Calculated properties

amorphous InGaZnO4 of low density (4.75 g/cm³), O atom (bonded to 2 In and 1 Zn; 3.98 Å from the defect) at an O vacancy (charge +2; the missing O was bonded to 2 In, 1 Ga and 1 Zn; nearest metals Ga at 2.1 Å, In at 2.2 Å, In at 2.7 Å, Zn at 2.9 Å and Ga at 3.1 Å) | LAK on r²SCAN geometries (remark: such values missed their lab check; a learned potential made the glass; includes a lasting rearrangement of the glass) | quadrupole coupling C_Q of ¹⁷O 4.62 MHz